First-principles data

PBEsol on HSE06 geometries run on BN (boron nitride) [F-43m], Mn_B, charge +1, spin 1/2, about D2d symmetry, nucleus: B with 4 N at 1.54 to 1.57 Å, 2.61 Å from the atom with the most spin, mean of 4 alike (remark: not a gapped ground state in this method) finished: isotropic ¹¹B hyperfine coupling a = 11.2 MHz, axial ¹¹B hyperfine coupling b (A∥ = a + 2b) = 1.94 MHz, quadrupole coupling eQVzz/h of ¹¹B = 0.47 MHz, net spin on the atom (in its Voronoi cell) = 0.010 electrons